DFT results

DFT-r2SCAN predicts that an In atom (bonded to 5 O; to 6 O without the defect; 2.59 Å from the defect) at an O vacancy holding two H (charge +2; as one H on metal and a hydroxyl; the missing O was bonded to 2 In and 2 Zn; nearest metals Zn at 2.2 Å, In at 2.2 Å, Zn at 2.3 Å, In at 2.6 Å and In at 2.9 Å) in amorphous indium zinc oxide with an atomic In:Zn ratio of 2:1 (remark: not checked against measurements; a learned potential made the glass; includes a lasting rearrangement of the glass; without the cell's charged background, about 0.2 eV higher per unit of positive charge; with the core hole its sign may differ) has an initial-state In 1s core-level binding energy shift relative to the In average in the defect-free film of 0.09 eV and a defect-induced initial-state shift in the In 1s binding energy of the same atom of 0.25 eV. DFT-r2SCAN gives an In atom (neighbours O at 2.11, 2.12, 2.17, 2.19, 2.21 and 2.25 Å; nearest metal In at 3.05 Å; 3.69 Å from the defect) at an O vacancy (charge +2; the missing O was bonded to 2 In and 2 Ga; nearest metals In at 1.8 Å, Ga at 2.1 Å, In at 2.2 Å, Ga at 2.6 Å and Ga at 3.4 Å) in amorphous indium gallium oxide with an atomic In:Ga ratio of 2:1 (remark: not checked against measurements; a learned potential made the glass; includes a lasting rearrangement of the glass; without the cell's charged background, about 0.2 eV higher per unit of positive charge; with the core hole its sign may differ) an initial-state In 1s core-level binding energy shift relative to the In average in the defect-free film of -0.70 eV and a defect-induced initial-state shift in the In 1s binding energy of the same atom of -0.53 eV. DFT-r2SCAN predicts that an In atom (bonded to 5 O; to 6 O without the defect; 2.36 Å from the defect) at an O vacancy (charge +2; the missing O was bonded to 2 In and 2 Zn; nearest metals Zn at 2.3 Å, In at 2.3 Å, In at 2.4 Å, Zn at 2.9 Å and Zn at 3.2 Å) in amorphous phase of In-Ga-Zn-O with 1:1:2 cation stoichiometry (remark: not checked against measurements; a learned potential made the glass; includes a lasting rearrangement of the glass; without the cell's charged background, about 0.2 eV higher per unit of positive charge; with the core hole its sign may differ) has an initial-state In 1s core-level binding energy shift relative to the In average in the defect-free film of 0.14 eV and a defect-induced initial-state shift in the In 1s binding energy of the same atom of 0.72 eV. DFT-r2SCAN gives an In atom (bonded to 5 O; 3.98 Å from the defect) at an O vacancy with one H 3.9 Å away (charge -1; as H on metal; the missing O was bonded to 2 In and 1 Zn; the metals nearest to the vacant site are Ga at 1.1 Å, Zn at 1.8 Å, Zn at 2.0 Å, In at 3.3 Å and Zn at 3.4 Å) in amorphous phase of In-Ga-Zn-O with 3:1:1 cation stoichiometry (remark: not checked against measurements; a learned potential made the glass; it may ionize in a larger cell; metals trap two of the electrons, and in HSE06 such forms are almost never as stable as charge +1; without the cell's charged background, about 0.2 eV higher per unit of positive charge; with the core hole its sign may differ) an initial-state In 1s core-level binding energy shift relative to the In average in the defect-free film of 0.34 eV and a defect-induced initial-state shift in the In 1s binding energy of the same atom of 0.02 eV. DFT-r2SCAN predicts that an In atom (neighbours O at 2.05, 2.07, 2.14, 2.24, 2.33 and 2.60 Å; nearest metal Zn at 2.98 Å) in amorphous phase of In-Ga-Zn-O with 1:3:6 cation stoichiometry (sample 5, generated by quenching, no defect introduced) (remark: not checked against measurements; a learned potential made the glass) has an initial-state In 1s core-level binding energy shift relative to the In average in the defect-free film of 0.45 eV. DFT-r2SCAN gives an In atom (neighbours O at 2.13, 2.13, 2.14, 2.16, 2.17 and 2.35 Å; nearest metal Ga at 2.98 Å; 2.5 Å from the defect) at interstitial H (charge +1; as a hydroxyl; nearest metals In at 2.5 Å, In at 2.5 Å, In at 2.6 Å, In at 3.1 Å and Ga at 3.3 Å) in amorphous phase of In-Ga-Zn-O with 3:2:1 cation stoichiometry (remark: not checked against measurements; a learned potential made the glass; without the cell's charged background, about 0.2 eV higher per unit of positive charge; with the core hole its sign may differ) an initial-state In 1s core-level binding energy shift relative to the In average in the defect-free film of -0.09 eV and a defect-induced initial-state shift in the In 1s binding energy of the same atom of 0.33 eV. DFT-r2SCAN gives an In atom (bonded to 6 O; 3.90 Å from the defect) at an O vacancy (charge +2; the missing O was bonded to 1 In and 3 Zn; nearest metals Zn at 1.9 Å, Zn at 2.1 Å, In at 2.5 Å, Zn at 2.6 Å and Zn at 3.1 Å) in amorphous In-Ga-Zn oxide (In:Ga:Zn = 2:1:3) (remark: not checked against measurements; a learned potential made the glass; without the cell's charged background, about 0.2 eV higher per unit of positive charge; with the core hole its sign may differ) an initial-state In 1s core-level binding energy shift relative to the In average in the defect-free film of 0.17 eV and a defect-induced initial-state shift in the In 1s binding energy of the same atom of 0.11 eV. DFT-r2SCAN predicts that an In atom (bonded to 5 O; 3.52 Å from the defect) at an O vacancy with one H 3.4 Å away (charge -1; as H on metal; the missing O was bonded to 4 Zn; the metals nearest to the vacant site are In at 1.8 Å, Zn at 1.9 Å, Zn at 1.9 Å, Zn at 2.7 Å and Zn at 3.1 Å) in amorphous indium zinc oxide with an atomic In:Zn ratio of 1:3 (remark: not checked against measurements; a learned potential made the glass; it may ionize in a larger cell; metals trap two of the electrons, and in HSE06 such forms are almost never as stable as charge +1; without the cell's charged background, about 0.2 eV higher per unit of positive charge; with the core hole its sign may differ) has an initial-state In 1s core-level binding energy shift relative to the In average in the defect-free film of -0.20 eV and a defect-induced initial-state shift in the In 1s binding energy of the same atom of -0.06 eV. DFT-r2SCAN predicts that an In atom (neighbours O at 2.03, 2.13, 2.22, 2.26, 2.41 and 2.41 Å; nearest metal Ga at 3.00 Å) in amorphous phase of In-Ga-Zn-O with 1:4:1 cation stoichiometry (sample 4, generated by quenching, no defect introduced) (remark: not checked against measurements; a learned potential made the glass) has an initial-state In 1s core-level binding energy shift relative to the In average in the defect-free film of 0.43 eV. DFT-r2SCAN gives an In atom (bonded to 6 O; to 5 O without the defect; 2.85 Å from the defect) at interstitial H (charge -1; as a hydroxyl; nearest metals Ga at 2.4 Å, Zn at 2.4 Å, In at 2.5 Å, In at 2.8 Å and Ga at 3.3 Å) in amorphous InGaZnO₄ generated with a cooling rate of 3 K/ps (remark: not checked against measurements; a learned potential made the glass; it may ionize in a larger cell; metals trap two of the electrons, and in HSE06 such forms are almost never as stable as charge +1; includes a lasting rearrangement of the glass; without the cell's charged background, about 0.2 eV higher per unit of positive charge; with the core hole its sign may differ) an initial-state In 1s core-level binding energy shift relative to the In average in the defect-free film of 0.21 eV and a defect-induced initial-state shift in the In 1s binding energy of the same atom of 0.00 eV. DFT-r2SCAN gives an In atom (neighbours O at 2.02, 2.06, 2.10, 2.16 and 2.28 Å; nearest metal Ga at 3.11 Å; 2.38 Å from the defect) at an O vacancy (charge +2; the missing O was bonded to 1 In and 2 Ga; nearest metals In at 2.4 Å, Ga at 2.5 Å, Ga at 2.6 Å, Ga at 2.8 Å and Ga at 3.2 Å) in amorphous In-Ga oxide (In:Ga = 1:2) (remark: not checked against measurements; a learned potential made the glass; includes a lasting rearrangement of the glass; without the cell's charged background, about 0.2 eV higher per unit of positive charge; with the core hole its sign may differ) an initial-state In 1s core-level binding energy shift relative to the In average in the defect-free film of -0.20 eV and a defect-induced initial-state shift in the In 1s binding energy of the same atom of 0.45 eV. DFT-r2SCAN predicts that an In atom (bonded to 5 O; 3.36 Å from the defect) at interstitial H (charge +1; as a hydroxyl; nearest metals Zn at 2.5 Å, In at 2.7 Å, In at 2.8 Å, In at 2.8 Å and In at 3.4 Å) in amorphous In-Ga-Zn oxide (In:Ga:Zn = 10:1:1) (remark: not checked against measurements; a learned potential made the glass; without the cell's charged background, about 0.2 eV higher per unit of positive charge; with the core hole its sign may differ) has an initial-state In 1s core-level binding energy shift relative to the In average in the defect-free film of 0.27 eV and a defect-induced initial-state shift in the In 1s binding energy of the same atom of 0.07 eV. DFT-r2SCAN gives an In atom (bonded to 6 O; 3.65 Å from the defect) at an O vacancy (charge 0; the missing O was bonded to 2 In and 2 Zn; nearest metals Zn at 1.7 Å, In at 1.8 Å, In at 2.1 Å, Zn at 2.3 Å and Zn at 3.0 Å) in amorphous indium zinc oxide with an atomic In:Zn ratio of 1:1 (remark: not checked against measurements; a learned potential made the glass; with the core hole its sign may differ) an initial-state In 1s core-level binding energy shift relative to the In average in the defect-free film of -0.25 eV and a defect-induced initial-state shift in the In 1s binding energy of the same atom of 0.04 eV. DFT-r2SCAN gives an In atom (bonded to 5 O; 3.23 Å from the defect) at an O vacancy holding one H (charge +1; as H on metal; the missing O was bonded to 4 In; nearest metals In at 2.0 Å, In at 2.3 Å, In at 2.5 Å, In at 2.9 Å and Zn at 3.4 Å) in amorphous indium zinc oxide with an atomic In:Zn ratio of 5:1 (remark: not checked against measurements; a learned potential made the glass; without the cell's charged background, about 0.2 eV higher per unit of positive charge; with the core hole its sign may differ) an initial-state In 1s core-level binding energy shift relative to the In average in the defect-free film of -0.23 eV and a defect-induced initial-state shift in the In 1s binding energy of the same atom of -0.04 eV. DFT-r2SCAN gives an In atom (bonded to 6 O; 3.82 Å from the defect) at an O vacancy (charge +2; the missing O was bonded to 2 In, 1 Ga and 1 Zn; nearest metals Zn at 2.2 Å, Ga at 2.3 Å, In at 2.5 Å, In at 2.5 Å and Ga at 3.2 Å) in amorphous phase of In-Ga-Zn-O with 4:1:1 cation stoichiometry (remark: not checked against measurements; a learned potential made the glass; includes a lasting rearrangement of the glass; without the cell's charged background, about 0.2 eV higher per unit of positive charge; with the core hole its sign may differ) an initial-state In 1s core-level binding energy shift relative to the In average in the defect-free film of 0.50 eV and a defect-induced initial-state shift in the In 1s binding energy of the same atom of -0.01 eV. DFT-r2SCAN predicts that an In atom (bonded to 5 O; 2.78 Å from the defect) at an O vacancy (charge +2; the missing O was bonded to 3 In and 1 Zn; nearest metals Zn at 2.1 Å, In at 2.5 Å, In at 2.6 Å, In at 2.8 Å and Zn at 3.1 Å) in amorphous phase of In-Ga-Zn-O with 5:1:3 cation stoichiometry (remark: not checked against measurements; a learned potential made the glass; includes a lasting rearrangement of the glass; without the cell's charged background, about 0.2 eV higher per unit of positive charge; with the core hole its sign may differ) has an initial-state In 1s core-level binding energy shift relative to the In average in the defect-free film of -0.26 eV and a defect-induced initial-state shift in the In 1s binding energy of the same atom of -0.15 eV.